a single Ru adatom at an A step (with a square microfacet) of Au(111); transition-state theory on RPBE with r2SCAN+rVV10's prefactor (remark: the same calculation in r2SCAN+rVV10 missed its lab check on barriers; the adatom is metastable, as it's lower once it enters or rearranges the surface); rate per path of hopping along the step's foot (25 °C) 69 s⁻¹; rate per path of hopping along the step's foot (100 °C) 10000 s⁻¹; rate per path of hopping along the step's foot (250 °C) 3e+06 s⁻¹; rate per path of hopping along the step's foot (400 °C) 7e+07 s⁻¹